First-principles data

Crystal & Symmetry & Case & Functional & Remark & Result & experiment \\
\hline
C$_{16}$H$_{22}$N$_2$O$_4$S & P1, triclinic & pressurized to 2 GPa & rVV10 & - & directionally averaged hole effective mass (harmonic mean) 1.074 m_e & - \\
YCrO3 & Pnma & - & PBEsol & not the ground state & directionally averaged hole effective mass (harmonic mean) 2.157 m_e; maximum site-projected spin moment 2.728 Bohr magnetons & ordered moment 2.96 μB (for Cr, 4.2 K) \\
Al6MoO12 & R-3 & - & HSE06 & doubtful & directionally averaged hole effective mass (harmonic mean) 1.005 m_e & - \\
rhombohedral Lu$_6$MoO$_{12}$ & R$\bar{3}$, rhombohedral & - & PBEsol & - & directionally averaged hole effective mass (harmonic mean) 2.012 m_e & - \\
SrTlAlSe$_4$ & P4/nbm, tetragonal & - & r2SCAN & - & directionally averaged hole effective mass (harmonic mean) 1.032 m_e & - \\
C$_5$H$_4$P$_2$O$_3$Se$_2$ & P$\bar{1}$, triclinic & - & r2SCAN+D3(BJ) & - & directionally averaged hole effective mass (harmonic mean) 2.014 m_e & - \\
C8H6N2S6 & P21/c & - & rVV10 & - & directionally averaged hole effective mass (harmonic mean) 0.928 m_e & - \\
La$_2$CI$_2$ & P$\bar{3}$m1, trigonal & - & r2SCAN+D3(BJ) & - & directionally averaged hole effective mass (harmonic mean) 1.655 m_e; G$_H$ 15.60 GPa; E$_{Hill}$ 40.07 GPa; single-crystal elastic constant C11 80.32 GPa; single-crystal elastic constant C12 31.63 GPa & - \\